Calculated properties

1. rhombohedral Sn3AsO4F3 (R3): HSE lattice constant a 12.37 Å, lattice constant c 4.794 Å, density 4.327 g/cm³, mean distance to the nearest neighbour 1.908 Å
2. monoclinic IrPTe (P21/c): HSE theoretical smallest direct gap 1.686 eV
3. orthorhombic Al6CuNiIr2 (Amm2), at 2.5 GPa: WC density of states within about 0.2 eV of the Fermi level 0.333 states/eV per atom
4. tetragonal AlGa4As5 (I-4), +1.5% biaxial strain in the (001) plane: GW (G₀W₀@PBE) theoretical band gap 1.3 eV; vs lab value: Al0.2Ga0.8As (alloy, F-43m): band gap 1.7 eV (film, host layers of quantum well solar cell)
5. orthorhombic MoTi2Ge6 (C222), +1% biaxial strain in the (001) plane, other dimensions held: GGA-PBEsol density of states within about 0.2 eV of the Fermi level 0.338 states/eV per atom, energy relative to the unstrained cell 3.224 meV/atom, mean in-plane stress, positive in tension 3.271 GPa
6. Sr2Sc2O5 (P4/mmm): DD-RSH-CAM onset of strong absorption (10 per μm) 6.969 eV, reflectance at 589 nm 8.987 %, refractive index at 589 nm 1.856, extinction coefficient at 589 nm 0.000, refractive index at 193 nm 2.273, extinction coefficient at 193 nm 0.079
7. rhombohedral Al6InP7 (R3m), -1% uniaxial strain along [11-20]: GGA-PBEsol hole mass (harmonic mean over directions) 0.391 m_e, energy relative to the unstrained cell 0.791 meV/atom, uniaxial stress, positive in tension -1.186 GPa
8. tetragonal TeO2 (P42/mbc): GAM median energy of the optical transitions 6.234 eV
9. FeO4 (I-42m): PET-OMat-S+D3(BJ) (machine-learned potential) volume 17 Å³ per atom
10. trigonal Bi2Ga2Au5Ni (P3m1): r²SCAN (remark: doubtful: it includes the strain energy of another functional's geometry) formation energy 0.0 eV per atom
11. rhombohedral NiPdPt2Sc4 (R-3m), at 8 GPa: r²SCAN lattice constant a 4.530 Å, lattice constant c 22.18 Å, density 9.291 g/cm³, mean distance to the nearest neighbour 2.731 Å
12. orthorhombic Rb4O8ICl3 (Imm2), +2% uniaxial strain along [010], other dimensions held: PET-OMAD-S (machine-learned potential) energy relative to the unstrained cell 0.745 meV/atom, uniaxial stress, positive in tension 0.569 GPa
13. cubic AgRh7 (Fm-3m): GGA-PBEsol (remark: without LO-TO splitting) highest zone-center phonon 259 cm⁻¹
14. triclinic Pb5GeO8 (P-1): r²SCAN+rVV10 theoretical smallest direct gap 2.731 eV
15. tetragonal Hf5Te4 (I4/m), +3% shear strain between [001] and [100]: DFT-LDA density of states within about 0.2 eV of the Fermi level 0.559 states/eV per atom
16. SrCaV2O7 (C2): GGA-PBEsol (remark: doubtful) electron effective mass 2.21 electron masses
17. orthorhombic La2BaO4 (Cmcm): DD-r²SCANH theoretical smallest direct gap 4.941 eV
18. trigonal PbCa2Cl6 (P-31c): r²SCAN (remark: doubtful: it includes the strain energy of another functional's geometry) energy relative to the P-31m order with 67% unlike pairs -0.420 meV/atom
19. orthorhombic NaGe6 (Cmcm): PET-OMat-S (machine-learned potential) volume 24 Å³ per atom
20. orthorhombic CdInTlGeTe4 (I222), on the lattice of TlInCdGeSe4: GGA-PBEsol density of states within about 0.2 eV of the Fermi level 0.169 states/eV per atom, shear modulus (Hill average) 23.34 GPa, Young's modulus (Hill average) 61.17 GPa, Poisson's ratio (Hill average) 0.310, longitudinal speed of sound in a polycrystal 3.233 km/s, transverse speed of sound in a polycrystal 1.695 km/s
21. rhombohedral Kr (R-3m): HSE06+D3 theoretical band gap 8.6 eV; vs lab value: Kr (solid, Fm-3m): band gap 11.61 eV
22. Mg2HgO3 (P2/m), on the lattice of Mg2CdO3: r²SCAN-L median energy of the optical transitions 5.809 eV
23. monoclinic Rh6Ru2Cr (C2/m), -1.2% biaxial strain in the (001) plane: SevenNet-0 (machine-learned potential) volume 14 Å³ per atom
24. Ge2Ga2Te5 (P-3m1), -0.5% biaxial strain in the (0001) plane: r²SCAN+rVV10 volume 27 Å³ per atom
25. NiSe2 (P63/mmc): HSE (remark: doubtful: it includes the strain energy of another functional's geometry) energy relative to the pyrite structure 71.76 meV/atom
26. hexagonal ZnLaGe (P63/mmc): PET-OMAD-S (machine-learned potential) formation energy -0.7 eV per atom
27. tetragonal Au2Ni6La4SiGe7 (I-42m): r²SCAN+rVV10 theoretical band gap 0.0 eV
28. rhombohedral Pb2TiLiO6 (R3): LAK theoretical band gap 0.0 eV
29. trigonal Ga3Se2S (P3m1), -0.75% biaxial strain in the (0001) plane: MS2 electron effective mass 0.24 electron masses
30. orthorhombic GaCoV2 (Immm): MACE-MPA-0 (machine-learned potential) (remark: doubtful: it relaxed to a cell whose proportions differ from the given one's by over 8%; without LO-TO splitting) highest zone-center phonon 275 cm⁻¹
31. trigonal PtSnHfS6 (P3m1): rev-vdW-DF2 volume 21 Å³ per atom
32. rhombohedral CrB2 (R-3m), -2.4% biaxial strain in the (10-10) plane: r²SCAN strain normal to the (10-10) plane 1.034 %